Computed values

Calculations on Nb3In2F9 (C2/m) with r2SCAN yield a formation energy of -2.63 eV per atom.
Calculations on In3Ir2La3 (P-62m) with r2SCAN yield a formation energy of -0.68 eV per atom.
Calculations on Pt2Mg (C2/m) with r2SCAN yield a formation energy of -0.69 eV per atom.
Calculations on C10H14NO5P (P21) with r2SCAN+rVV10 yield a formation energy of -0.50 eV per atom.
Calculations on Sn4ZnAg3Ba2 (P-4m2) with r2SCAN yield a formation energy of -0.42 eV per atom.
With r2SCAN+rVV10, we obtain for Ba2AlAsSe5 (Pnma) a formation energy of -1.48 eV per atom.
Calculations on RhCoAgF6 (P312) with r2SCAN+U yield a formation energy of -1.85 eV per atom.
Calculations on Mn3Cr2V(PO4)6 (P1) with r2SCAN+U yield a formation energy of -2.34 eV per atom.
Calculations on CrLi2O3 (C2/c) with r2SCAN+U yield a formation energy of -2.25 eV per atom.
Calculations on C8H10BaN4O8 (P-1) with r2SCAN+rVV10 yield a formation energy of -0.89 eV per atom.
Calculations on Ag2Pd9Mn (P4/mmm) with r2SCAN yield a formation energy of -0.15 eV per atom.
With r2SCAN+rVV10, we obtain for MgSrRbI5 (C2/c) a formation energy of -1.57 eV per atom.
Calculations on FeSr3LiO6 (R-3c) with r2SCAN+U yield a formation energy of -2.47 eV per atom.
With r2SCAN, we obtain for CoNi8Sn2S2 (I-4m2) a formation energy of -0.21 eV per atom.
Calculations on ZnRhZrHf (P4mm) with r2SCAN yield a formation energy of -0.55 eV per atom.
With r2SCAN, we obtain for PtNi4Mn (Cmmm) a formation energy of -0.21 eV per atom.
With r2SCAN+rVV10, we obtain for UEuTe4 (Imm2) a formation energy of -1.18 eV per atom.
With r2SCAN+U, we obtain for MgFeV(P2O7)2 (P1) a formation energy of -2.49 eV per atom.
With r2SCAN+rVV10, we obtain for Mg5Te4S (P3m1) a formation energy of -1.11 eV per atom.
With r2SCAN+U, we obtain for CaTiO5P (C2/c) a formation energy of -3.14 eV per atom.
With r2SCAN, we obtain for PaFeCsN3 (P21/m) a formation energy of -0.91 eV per atom.
With r2SCAN, we obtain for Pd6Ba2SbTe (C2/m) a formation energy of -0.70 eV per atom.
With r2SCAN+rVV10, we obtain for Sr4Te3Se (P2/c) a formation energy of -2.11 eV per atom.
Calculations on Au4Mg6Sr (P-6m2) with r2SCAN yield a formation energy of -0.58 eV per atom.
Calculations on Mo3RuBe8 (P3m1) with r2SCAN yield a formation energy of -0.35 eV per atom.
With r2SCAN, we obtain for Ga3Sc (R-3m) a formation energy of -0.49 eV per atom.
Calculations on Au2IrMg5 (Pbam) with r2SCAN yield a formation energy of -0.46 eV per atom.
Calculations on Ag2MgTeSe4 (Imma) with r2SCAN yield a formation energy of -0.39 eV per atom.
With r2SCAN+rVV10, we obtain for RhCeRbS3 (P21/m) a formation energy of -1.47 eV per atom.
Calculations on Ga7Pt12Ba2 (P-6) with r2SCAN yield a formation energy of -0.70 eV per atom.
With r2SCAN+rVV10, we obtain for MgSr3P (Pm-3m) a formation energy of -0.58 eV per atom.
With r2SCAN+rVV10, we obtain for PuTl2NaCl6 (P21/c) a formation energy of -1.92 eV per atom.